Simulation summary

r²SCAN gives Ti4RhPd (P4/mmm) a shortest Ti–Rh bond length of 2.68 Å and a shortest Ti–Pd bond length of 2.73 Å.
r2SCAN+U gives BiCrBO5 (C2/c) a shortest B–O bond length of 1.49 Å, a shortest Cr–O bond length of 1.78 Å and a shortest Bi–O bond length of 2.30 Å.
r²SCAN gives MgCuAuIn (F-43m) a shortest Cu–In bond length of 2.82 Å, a shortest Mg–Au bond length of 2.82 Å and a shortest Mg–Cu bond length of 2.82 Å.
r²SCAN gives Li6MgO4 (P4_2/nmc) a shortest Li–O bond length of 1.91 Å and a shortest Mg–O bond length of 1.96 Å.
r²SCAN predicts that Y3Co2Ge4 (C2/m) has a shortest Co–Ge bond length of 2.35 Å, a shortest Y–Co bond length of 2.91 Å and a shortest Y–Ge bond length of 2.97 Å.
r2SCAN+rVV10 gives RbFeCrTe3 (P21/m) a shortest Fe–Te bond length of 2.61 Å, a shortest Cr–Te bond length of 2.73 Å and a shortest Rb–Te bond length of 3.60 Å.
r²SCAN predicts that YNi2Sn (Pmma) has a distance between nearest nickel atoms of 2.52 Å, a shortest Ni–Sn bond length of 2.53 Å and a shortest Y–Ni bond length of 2.66 Å.
r²SCAN predicts that Ti4ZnSiN2 (P-6m2) has a shortest Ti–N bond length of 2.05 Å, a shortest Ti–Si bond length of 2.65 Å and a shortest Ti–Zn bond length of 2.80 Å.
r²SCAN gives Sc3NbRu4 (I4/mmm) a shortest Nb–Ru bond length of 2.72 Å and a shortest Sc–Ru bond length of 2.72 Å.
r2SCAN+U+rVV10 predicts that Cs2Ag2MnCl6 (C2/m) has a shortest Ag–Cl bond length of 2.44 Å, a shortest Mn–Cl bond length of 2.52 Å and a shortest Cs–Cl bond length of 3.46 Å.
r²SCAN predicts that LaRhGa2Al4 (P4/mmm) has a distance between nearest gallium atoms of 2.44 Å, a shortest Rh–Al bond length of 2.52 Å and a shortest La–Ga bond length of 3.24 Å.
r2SCAN+U predicts that NiU2O6 (P321) has a shortest Ni–O bond length of 2.07 Å and a shortest U–O bond length of 2.12 Å.
r²SCAN gives Li4Ge2F (Cmmm) a shortest Li–F bond length of 1.94 Å and a distance between nearest germanium atoms of 2.53 Å.
r2SCAN+U predicts that Y5V2O12 (C2/m) has a shortest V–O bond length of 1.84 Å and a shortest Y–O bond length of 2.27 Å.
r²SCAN predicts that CrNi4Pt7 (P-1) has a shortest Ni–Pt bond length of 2.60 Å and a shortest Cr–Pt bond length of 2.65 Å.
r²SCAN gives NiCu2Zn (C2/m) a distance between nearest copper atoms of 2.48 Å, a shortest Ni–Cu bond length of 2.51 Å and a shortest Ni–Zn bond length of 2.51 Å.
r²SCAN gives Sc3ZnAl (Cmcm) a shortest Sc–Zn bond length of 2.90 Å and a shortest Sc–Al bond length of 2.91 Å.
r2SCAN+U+rVV10 gives Na2LiCrBr6 (R3) a shortest Cr–Br bond length of 2.53 Å, a shortest Li–Br bond length of 2.65 Å and a shortest Na–Br bond length of 2.85 Å.
r2SCAN+rVV10 predicts that Cs2TeSe4 (C2/m) has a distance between nearest selenium atoms of 2.37 Å, a shortest Te–Se bond length of 2.84 Å and a shortest Cs–Se bond length of 3.65 Å.
r²SCAN gives Co2Rh3Pt2 (Cmmm) a shortest Co–Rh bond length of 2.59 Å, a shortest Co–Pt bond length of 2.61 Å and a distance between nearest rhodium atoms of 2.69 Å.
r²SCAN gives Cu5Ga3 (Cmcm) a shortest Cu–Ga bond length of 2.46 Å and a distance between nearest copper atoms of 2.56 Å.
r2SCAN+rVV10 gives Tl2RaO2 (R-3m) a shortest Tl–O bond length of 2.63 Å and a shortest Ra–O bond length of 2.75 Å.
r2SCAN+U predicts that K2NaTiF6 (Immm) has a shortest Ti–F bond length of 1.96 Å, a shortest Na–F bond length of 2.21 Å and a shortest K–F bond length of 2.92 Å.
r²SCAN predicts that Fe2NiB2 (Cmmm) has a distance between nearest boron atoms of 1.78 Å, a shortest Ni–B bond length of 2.04 Å and a shortest Fe–B bond length of 2.15 Å.
r²SCAN gives Na5RuO5 (C2/m) a shortest Ru–O bond length of 1.94 Å and a shortest Na–O bond length of 2.19 Å.
r²SCAN predicts that Cu2PdO4 (P-1) has a shortest Cu–O bond length of 1.90 Å and a shortest Pd–O bond length of 2.02 Å.
r²SCAN predicts that ZnC4O4·2H2O (C2/c) has a shortest H–O bond length of 0.98 Å, a distance between nearest carbon atoms of 1.21 Å, a shortest C–O bond length of 1.25 Å and a shortest Zn–O bond length of 2.05 Å.
r²SCAN predicts that AgTcF5 (C2/c) has a shortest Tc–F bond length of 1.91 Å and a shortest Ag–F bond length of 2.32 Å.
r²SCAN predicts that Nb2CuZn (P4/mmm) has a shortest Nb–Cu bond length of 2.75 Å and a distance between nearest zinc atoms of 2.80 Å.
r²SCAN predicts that Ta4NbSn (C2/m) has a distance between nearest tantalum atoms of 2.85 Å, a shortest Ta–Nb bond length of 2.86 Å and a shortest Ta–Sn bond length of 2.93 Å.
r2SCAN+rVV10 gives KCe2Te4Se2 (C2/m) a distance between nearest tellurium atoms of 2.76 Å, a shortest Ce–Se bond length of 2.91 Å and a shortest K–Te bond length of 3.59 Å.
r²SCAN gives La3Pt3Ga8 (C2/m) a shortest Pt–Ga bond length of 2.54 Å and a shortest La–Ga bond length of 3.06 Å.